Computed values

| Crystal | Space group | Case | Method | Remark | Bi 4f core-level binding energy shift relative to substitutional Bi on the Si site in charge state -1 [eV] |
|---|---|---|---|---|---|
| β-Si3N4 | P63/m | Bi on Si's site, charge +1, atom: Bi with 4 N at 2.02 to 2.04 Å, part of the defect | PBEsol ΔSCF on r²SCAN geometries | such values missed their lab check, which had only other elements; the frozen core may make Bi's shifts too large; less sure, as charge may have moved towards the hole | 1.94 |